Computed values

TaNb3Ni4Ga4 in P-43m by SevenNet-l3i5 (machine-learned potential) => volume 16 Å³/atom